Computed values

With HSE06@PBE, we obtain for the (110) surface of SnSiO4 [I41/amd] (7.0 Å film) a computed VBM–CBM gap of 3.33 eV.

Calculations on Sb₂STe₂ [#11] with PET-MAD-S 1.6 (machine-learned potential) yield a formation enthalpy of -0.15 eV/atom.

Calculations on the (111) facet of PdAg₃ [#221] (9.4 Å thick) with RPBE (remark: doubtful) yield a density of states within about 0.2 eV of the Fermi energy of 0.324 states/eV per atom.

Calculations on the (11-20) surface of LaYO3 [P3m1] (3.8 Å film) with HSE06@PBE yield an E_vac − E_CBM of 1.24 eV.